Calculated properties

At the HISS level, near-interface oxygen vacancy in a-ZrO$_{2}$/a-Al$_{2}$O$_{3}$ (0.1 Å from interface 1 in a-Al$_{2}$O$_{3}$, coordinated by 1 Al and 2 Zr) (remark: one site in one model; shallow levels aren't counted; the defect moves or rebonds away from this site; a lower structure may be missing) shows an equilibrium charge state for E$_{F}$ = E$_{VBM}$ of a-ZrO$_{2}$ of 2 e and a charge state of lowest formation energy at the conduction band minimum of amorphous ZrO$_{2}$ of -2 e.